Calculated properties

Task: estimate the r2SCAN result for ScHf2Fe3 (100) [P4/mmm, tetragonal] (terminated by half a plane of Fe, with ScHf2 beneath).
Answer: vacuum work function 3.75 eV